Simulation summary

Cu2Ga3La in P6/mmm, Sn atom occupying a Ga lattice site, substituted fraction x = 1/18 / PBEsol / substitution energy E_sub: 0.45 eV
CGe10Si5 in Pm, P atom occupying a Ge lattice site (site 3 of 10), substituted fraction x = 1/20 / PET-OMat-S (machine-learned potential) / substitution energy E_sub: -0.23 eV
In8PAs7 in Cm, S substituting for As (site 4 of 7), 1 in 21 / HSE06 (remark: doubtful: it includes the strain energy of another functional's geometry) / substitution energy E_sub: 0.31 eV
HgZnSTe in P2, As substituting for Te (next to 1 Hg and 3 Zn), 1 in 6 / r2SCAN+D3(BJ)+SOC (remark: doubtful: it includes the strain energy of another functional's geometry) / substitution energy E_sub: 1.07 eV
TiMoAlN in P63mc, W substituting for Mo, 1 in 8 / PBEsol / substitution energy E_sub: 0.38 eV
uranium oxytelluride in P4/nmm, Cl atom occupying an O lattice site, substituted fraction x = 1/8 / PBEsol (remark: doubtful) / substitution energy E_sub: 4.57 eV
HfS6Zr2 in R-3, Sn atom occupying a Hf lattice site, substituted fraction x = 1/4 / optPBE-vdW (remark: doubtful: it includes the strain energy of another functional's geometry) / substitution energy E_sub: 4.36 eV
silicon-III, Ga on a lattice site, substituted fraction x = 1/64 / PBEsol / substitution energy E_sub: 0.25 eV
ordered Sn0.5Ge0.5Se2, Bi atom occupying a Sn lattice site in a sheet, substituted fraction x = 1/4 / PET-OMat-S (machine-learned potential) / substitution energy E_sub: 0.71 eV
Ca2MgO3 in P-3m1, P atom occupying an O lattice site (next to 3 Ca and 3 Mg), substituted fraction x = 1/12 / r²SCAN / substitution energy E_sub: 7.56 eV
zincblende cadmium sulphide in F-43m, Ni atom occupying a Cd lattice site, substituted fraction x = 1/16 / PET-OMat-S (machine-learned potential) / substitution energy E_sub: 1.69 eV
tetragonal gadolinium molybdate, Cl atom occupying an O lattice site (site 3 of 4), substituted fraction x = 1/24 / MS1 (remark: doubtful: it includes the strain energy of another functional's geometry) / substitution energy E_sub: 2.76 eV
Ta3ZnC2 in P63/mmc, Zr substituting for Ta (6-fold site), 1 in 24 / PET-OMAD-S (machine-learned potential) / substitution energy E_sub: -0.60 eV
SC16 GaAs in Pa-3, Li substituting for Ga, 1 in 32 / r2SCAN+D4+SOC (remark: doubtful: it includes the strain energy of another functional's geometry) / substitution energy E_sub: 0.44 eV
monazite-type calcium sulphate in P2_1/c, Se atom occupying a S lattice site, substituted fraction x = 1/4 / HSE06 / substitution energy E_sub: 3.58 eV
Al3Au2HfPtZr2 in Amm2, Cu atom occupying an Au lattice site, substituted fraction x = 1/8 / PET-OMat-S (machine-learned potential) / substitution energy E_sub: 0.82 eV
Au5Ca4Si3 in Cm, Sb atom occupying a Si lattice site (site 3 of 3), substituted fraction x = 1/9 / PET-OMat-S (machine-learned potential) / substitution energy E_sub: -0.06 eV
D019 trititanium aluminide, Zn atom occupying a Ti lattice site, substituted fraction x = 1/18 / HSE06 (remark: doubtful: it includes the strain energy of another functional's geometry) / substitution energy E_sub: 0.35 eV
Cu2RhSe4 in P2/m, Br atom occupying a Se lattice site (next to 2 Cu and 2 Rh), substituted fraction x = 1/16 / GAM / substitution energy E_sub: -0.59 eV
CaO4Ti2 in Cmcm, Ta atom occupying a Ti lattice site, substituted fraction x = 1/12 / PET-OMAD-S (machine-learned potential) / substitution energy E_sub: 2.07 eV
Ge2Pt7Zr in Fmmm, Fe atom occupying a Pt lattice site (10-fold site), substituted fraction x = 1/21 / vdW-DF2 (remark: doubtful: it includes the strain energy of another functional's geometry) / substitution energy E_sub: 0.61 eV
Sc3Te2S2 in P-1, Br substituting for S, 1 in 10 / optB88-vdW (remark: doubtful: it includes the strain energy of another functional's geometry) / substitution energy E_sub: 1.25 eV
CrO2Sn in P6_3/mmc, Al atom occupying a Cr lattice site, substituted fraction x = 1/8 / PBEsol / substitution energy E_sub: -2.55 eV
haradaite (O7Si2SrV), S atom occupying an O lattice site (site 4 of 4), substituted fraction x = 1/28 / HSE06 / substitution energy E_sub: 3.89 eV
Mo3N6NbTi2 in R3, W atom occupying a Ti lattice site (site 1 of 2), substituted fraction x = 1/8 / PET-MAD-S 1.6 (machine-learned potential) / substitution energy E_sub: 2.71 eV
IrSiTa in Pnma, Sc atom occupying a Ta lattice site, substituted fraction x = 1/8 / HSE06 / substitution energy E_sub: -0.77 eV
Ga3Ge2IrMg3 in P31m, Al atom occupying a Ge lattice site, substituted fraction x = 1/6 / r²SCAN / substitution energy E_sub: 0.59 eV
ordered InP0.5As0.5 in P4/mmm, Ge atom occupying an As lattice site, substituted fraction x = 1/8 / HSE06 / substitution energy E_sub: 0.93 eV
Sc3Ni2Ga in P4/mmm, Co substituting for Ni, 1 in 8 / TM (remark: doubtful: it includes the strain energy of another functional's geometry) / substitution energy E_sub: 0.28 eV
Nb3S5 in P1, Ta atom occupying a Nb lattice site (site 3 of 6), substituted fraction x = 1/12 / PBEsol / substitution energy E_sub: 0.14 eV
In2Ni4Sr in I4/mcm, Al atom occupying an In lattice site, substituted fraction x = 1/8 / rev-vdW-DF2 (remark: doubtful: it includes the strain energy of another functional's geometry) / substitution energy E_sub: -0.68 eV
CaPb4S5 in I4/m, Ga substituting for Pb, 1 in 12 / HSE06 (remark: doubtful: it includes the strain energy of another functional's geometry) / substitution energy E_sub: 1.14 eV